| Crystal | Space group | System | Method | Remark | Result |
|---|---|---|---|---|---|
| α-cristobalite SiO2(101) with 4.9 single silanols per nm² | - | surface O atom (bonded to H and Si, and to Ta of the adsorbate; level with the adsorbate-free surface's top heavy atom) beside the adsorbed product of the step O-TaCl4* + SiH4 → O-TaHCl3* + SiH3Cl (earlier: TaCl5 binds at O-H and loses Cl as HCl), coverage 0.61 per nm² | PBEsol ΔSCF on r2SCAN+rVV10 geometries | its lab check passed, but had no case like this; the product may have lower forms | core-level O 1s binding energy (from the vacuum level of the adsorbate-free surface, calibrated to one measured line) 539.34 eV; core-level O 1s binding-energy shift (relative to the substrate's own line) 1.39 eV |
| Si2N2O | No. 36 | C substituting for N, ground-state structure at each charge state q | r2SCAN | not checked against measurements | transition level above valence band (0/-1) 2.06 eV; pressure coefficient of the transition level's height above the valence band (0/-1) 17 meV/GPa; pressure coefficient of the transition level's depth below the conduction band (0/-1) 50 meV/GPa |
| isolated system of one neutral chlorine atom and one neutral iridium atom | - | lowest electronic state found, relative to the separated-atom limit | scalar-relativistic Hartree-Fock | not checked against measurements; lacks spin-orbit coupling, which matters here | interaction energy (1 Å apart) 135.0 eV; interaction energy (1.1 Å apart) 84.16 eV; interaction energy (1.2 Å apart) 52.85 eV; interaction energy (1.3 Å apart) 33.16 eV; interaction energy (1.4 Å apart) 20.50 eV; interaction energy (1.5 Å apart) 12.26 eV |
| reaction Ir(C2H4)2(acac)* → Ir(CH3C(O)CC(CH3)O)(C2H4)2* + H* on Ir(111) | - | acac: acetylacetonate | rev-vdW-DF2 | it probably has a faster way to split | C-H distance in the transition state (breaking bond) 1.59 Å; magnitude of the transition state's imaginary frequency (rigid slab) 809 cm-1; net Bader charge on the adsorbate in the transition state -0.21 e; zero-point correction to the forward barrier -0.23 eV |